Calculated properties

formula, space group, functional, remark, highest-frequency Γ mode without LO–TO splitting [1/cm]
cobalt phosphosulfide (CoPS), "Pca2₁, no. 29", r2SCAN, without LO-TO splitting, 486
CdGeAsP, "Cc, no. 9", r2SCAN, without LO-TO splitting, 367
K2NaFeO3, Cmme, r²SCAN+U, without LO-TO splitting, 727
Mg2ZnF6, Pnnm, r2SCAN, without LO-TO splitting, 572